Crystal & Symmetry & Case & Method & Remark & Result \\
\hline
Zr$_{2}$PtCo & P2$_{1}$/m & - & MACE-MPA-0 (machine-learned potential) & - & isotropic shear modulus μ (Hill approximation) 41.24 GPa; Young's modulus (Voigt–Reuss–Hill average) 112.9 GPa; Hill-averaged Poisson ratio 0.369; v$_{L}$ (polycrystal) 4.432 km/s; polycrystalline transverse sound velocity 2.018 km/s; θ$_{D}$^el 258.9 K \\
UMo$_{4}$Al$_{8}$ & I4/mmm & - & MACE-MPA-0 (machine-learned potential) & - & isotropic shear modulus μ (Hill approximation) 61.47 GPa; Young's modulus (Voigt–Reuss–Hill average) 157.4 GPa; C11 250.2 GPa; C12 54.64 GPa; C13 61.71 GPa; C33 220.3 GPa \\
BaCu$_{2}$BiSb & Pmmn & - & PET-OMat-S (machine-learned potential) & - & isotropic shear modulus μ (Hill approximation) 25.59 GPa; Young's modulus (Voigt–Reuss–Hill average) 66.03 GPa; Hill-averaged Poisson ratio 0.290; v$_{L}$ (polycrystal) 3.316 km/s; polycrystalline transverse sound velocity 1.802 km/s; θ$_{D}$^el 204.5 K \\
Nb$_{4}$FeIr$_{3}$ & I4/mmm & - & SevenNet-0 (machine-learned potential) & - & isotropic shear modulus μ (Hill approximation) 25.28 GPa; Young's modulus (Voigt–Reuss–Hill average) 72.88 GPa; C11 230.5 GPa; C12 169.9 GPa; C13 221.0 GPa; C33 315.4 GPa \\
VGa$_{2}$ & Fddd & - & MACE-MPA-0 (machine-learned potential) & - & isotropic shear modulus μ (Hill approximation) 47.54 GPa; Young's modulus (Voigt–Reuss–Hill average) 116.7 GPa; Hill-averaged Poisson ratio 0.228; v$_{L}$ (polycrystal) 4.665 km/s; polycrystalline transverse sound velocity 2.771 km/s; θ$_{D}$^el 355.1 K \\
AuIn$_{3}$P$_{2}$Te$_{2}$ & P$\bar{4}$m2 & - & PBEsol & - & isotropic shear modulus μ (Hill approximation) 20.25 GPa; Young's modulus (Voigt–Reuss–Hill average) 54.36 GPa; C11 85.69 GPa; C12 36.86 GPa; C13 48.74 GPa; C33 76.80 GPa \\
Mg2Cu3Si & R-3m & - & PET-OMat-S (machine-learned potential) & - & isotropic shear modulus μ (Hill approximation) 53.58 GPa; Young's modulus (Voigt–Reuss–Hill average) 135.1 GPa; C11 163.6 GPa; C12 55.99 GPa; C13 52.58 GPa; C33 199.7 GPa \\
NaScAg$_{2}$Cl$_{6}$ & R3 & at 6 GPa & MACE-MPA-0 (machine-learned potential) & - & isotropic shear modulus μ (Hill approximation) 9.68 GPa; Young's modulus (Voigt–Reuss–Hill average) 27.46 GPa; C11 73.15 GPa; C12 53.65 GPa; C13 50.17 GPa; C33 59.14 GPa \\
In$_{2}$Al$_{4}$As$_{3}$Sb$_{3}$ & P3m1 & - & vdW-DF2 & - & isotropic shear modulus μ (Hill approximation) 24.71 GPa; Young's modulus (Voigt–Reuss–Hill average) 61.65 GPa; C11 76.10 GPa; C12 24.90 GPa; C13 19.51 GPa; C33 86.03 GPa \\
CrIr5As & P4/mmm & - & PET-OMat-S (machine-learned potential) & - & isotropic shear modulus μ (Hill approximation) 124.2 GPa; Young's modulus (Voigt–Reuss–Hill average) 317.4 GPa; C11 438.0 GPa; C12 186.7 GPa; C13 176.7 GPa; C33 261.6 GPa \\
CsKPdSi$_{2}$ & P$\bar{6}$m2 & - & r2SCAN & - & isotropic shear modulus μ (Hill approximation) 8.51 GPa; Young's modulus (Voigt–Reuss–Hill average) 22.36 GPa; Hill-averaged Poisson ratio 0.313 \\
Ca$_{2}$Pd$_{3}$AgGa$_{4}$ & P$\bar{4}$m2 & - & PET-OMAD-S (machine-learned potential) & - & isotropic shear modulus μ (Hill approximation) 18.15 GPa; Young's modulus (Voigt–Reuss–Hill average) 50.88 GPa; C11 99.98 GPa; C12 66.38 GPa; C13 88.15 GPa; C33 122.6 GPa \\
MgCdC$_{2}$O$_{6}$ & R$\bar{3}$ & on the lattice of MgFeC2O6 & MACE-MPA-0 (machine-learned potential) & - & isotropic shear modulus μ (Hill approximation) 53.95 GPa; Young's modulus (Voigt–Reuss–Hill average) 144.2 GPa; C11 269.0 GPa; C12 120.9 GPa; C13 104.9 GPa; C33 167.9 GPa \\
LiInPb2O6 & P-31m & - & MACE-MPA-0 (machine-learned potential) & - & isotropic shear modulus μ (Hill approximation) 52.27 GPa; Young's modulus (Voigt–Reuss–Hill average) 136.5 GPa; C11 215.9 GPa; C12 102.9 GPa; C13 65.31 GPa; C33 171.9 GPa \\
Sr$_{2}$LuAsO$_{6}$ & C2/m & on the lattice of Sr2LuSbO6 & MACE-MPA-0 (machine-learned potential) & - & isotropic shear modulus μ (Hill approximation) 59.11 GPa; Young's modulus (Voigt–Reuss–Hill average) 147.3 GPa; Hill-averaged Poisson ratio 0.246; v$_{L}$ (polycrystal) 5.335 km/s; polycrystalline transverse sound velocity 3.096 km/s; θ$_{D}$^el 424.1 K \\
PbGe$_{2}$Si$_{5}$ & Pmm2 & - & GFN1-xTB (tight binding) & - & isotropic shear modulus μ (Hill approximation) 24.48 GPa; Young's modulus (Voigt–Reuss–Hill average) 65.53 GPa; Hill-averaged Poisson ratio 0.339; v$_{L}$ (polycrystal) 4.927 km/s; polycrystalline transverse sound velocity 2.433 km/s; θ$_{D}$^el 279.1 K \\
B2 AlY & - & - & PET-MAD-S 1.6 (machine-learned potential) & - & isotropic shear modulus μ (Hill approximation) 38.80 GPa; Young's modulus (Voigt–Reuss–Hill average) 95.83 GPa; C11 86.22 GPa; C12 47.30 GPa; C44 61.39 GPa; Hill-averaged Poisson ratio 0.235 \\
MgLi2SiS4 & I-42m & - & r2SCAN & - & isotropic shear modulus μ (Hill approximation) 21.26 GPa; Young's modulus (Voigt–Reuss–Hill average) 55.35 GPa; C11 71.15 GPa; C12 44.91 GPa; C13 34.37 GPa \\
K$_{5}$PtAuO$_{2}$ & P4/mmm & - & GAM & - & isotropic shear modulus μ (Hill approximation) 11.91 GPa; Young's modulus (Voigt–Reuss–Hill average) 30.05 GPa; C11 41.46 GPa; C12 6.00 GPa; C13 9.27 GPa; C33 61.02 GPa \\
Rb$_{2}$CdSnTe$_{4}$ & I$\bar{4}$2m & - & PET-OMAD-S+D3(BJ) (machine-learned potential) & - & isotropic shear modulus μ (Hill approximation) 15.67 GPa; Young's modulus (Voigt–Reuss–Hill average) 38.82 GPa; C11 46.48 GPa; C12 17.96 GPa; C13 10.75 GPa; C33 51.17 GPa \\
Sr$_{4}$CaCu & P4/mmm & - & PBEsol & - & isotropic shear modulus μ (Hill approximation) 9.28 GPa; Young's modulus (Voigt–Reuss–Hill average) 23.61 GPa; C11 39.81 GPa; C12 0.87 GPa; C13 12.18 GPa; C33 25.40 GPa \\
MnReB$_{8}$ & P2/m & on the lattice of MnFeB8 & PET-OMat-S (machine-learned potential) & - & isotropic shear modulus μ (Hill approximation) 225.0 GPa; Young's modulus (Voigt–Reuss–Hill average) 560.0 GPa; Hill-averaged Poisson ratio 0.244; v$_{L}$ (polycrystal) 9.378 km/s; polycrystalline transverse sound velocity 5.456 km/s; θ$_{D}$^el 933.4 K \\
YPtSiGe & Cm & - & MACE-MPA-0 (machine-learned potential) & - & isotropic shear modulus μ (Hill approximation) 32.05 GPa; Young's modulus (Voigt–Reuss–Hill average) 87.61 GPa; ω$_{max}$(Γ) of the simulation cell 399.7 1/cm; relative energy vs. C2/m ordering 7.071 meV atom⁻¹; Hill-averaged Poisson ratio 0.367; v$_{L}$ (polycrystal) 4.285 km/s \\
CsNa$_{2}$NbO$_{4}$ & I$\bar{4}$2m & - & PBEsol & - & isotropic shear modulus μ (Hill approximation) 18.58 GPa; Young's modulus (Voigt–Reuss–Hill average) 48.37 GPa; C11 83.63 GPa; C12 30.76 GPa; C13 25.13 GPa \\
MgCuAlTe$_{3}$ & Cm & - & PET-OMat-S+D3(BJ) (machine-learned potential) & - & isotropic shear modulus μ (Hill approximation) 17.30 GPa; Young's modulus (Voigt–Reuss–Hill average) 46.49 GPa; Hill-averaged Poisson ratio 0.344; v$_{L}$ (polycrystal) 3.893 km/s; polycrystalline transverse sound velocity 1.901 km/s; θ$_{D}$^el 207.5 K \\
CaMnRhP$_{2}$ & I$\bar{4}$m2 & - & MACE-MPA-0 (machine-learned potential) & - & isotropic shear modulus μ (Hill approximation) 61.00 GPa; Young's modulus (Voigt–Reuss–Hill average) 148.2 GPa; C11 210.5 GPa; C12 43.49 GPa; C13 52.63 GPa; C33 101.5 GPa \\
Ti$_{3}$NbSi$_{2}$ & Cmcm & - & PET-OMat-S (machine-learned potential) & - & isotropic shear modulus μ (Hill approximation) 92.63 GPa; Young's modulus (Voigt–Reuss–Hill average) 230.9 GPa; ω$_{max}$(Γ) of the simulation cell 428.9 1/cm; relative energy vs. Fmm2 ordering 0.223 meV atom⁻¹; Hill-averaged Poisson ratio 0.246; v$_{L}$ (polycrystal) 7.335 km/s \\
BaNiC$_{2}$O$_{6}$ & R$\bar{3}$m & - & MACE-MPA-0 (machine-learned potential) & not the ground state & isotropic shear modulus μ (Hill approximation) 32.66 GPa; Young's modulus (Voigt–Reuss–Hill average) 85.63 GPa; C11 179.0 GPa; C12 68.84 GPa; C13 40.58 GPa; C33 83.17 GPa \\
MnWB & P4/mbm & - & HISS & doubtful & isotropic shear modulus μ (Hill approximation) 146.1 GPa; Young's modulus (Voigt–Reuss–Hill average) 351.1 GPa; C11 502.5 GPa; C12 130.8 GPa; C13 54.30 GPa; C33 335.2 GPa \\
Au$_{2}$GaAl$_{2}$ & Cmc2$_{1}$ & - & SevenNet-l3i5 (machine-learned potential) & doubtful: it relaxed to a cell whose proportions differ from the given one's by over 8% & isotropic shear modulus μ (Hill approximation) 6.73 GPa; Young's modulus (Voigt–Reuss–Hill average) 19.58 GPa; Hill-averaged Poisson ratio 0.455; v$_{L}$ (polycrystal) 2.933 km/s; polycrystalline transverse sound velocity 0.841 km/s; θ$_{D}$^el 108.8 K \\
ScAsS & P4/nmm & - & PBEsol & - & isotropic shear modulus μ (Hill approximation) 52.96 GPa; Young's modulus (Voigt–Reuss–Hill average) 135.6 GPa; C11 195.9 GPa; C12 89.59 GPa; C13 42.11 GPa; C33 192.3 GPa \\
Fe3GaAl2 & P4/mmm & - & LDA & - & isotropic shear modulus μ (Hill approximation) 113.0 GPa; Young's modulus (Voigt–Reuss–Hill average) 286.9 GPa; C11 299.5 GPa; C12 160.1 GPa; C13 162.0 GPa; C33 298.9 GPa \\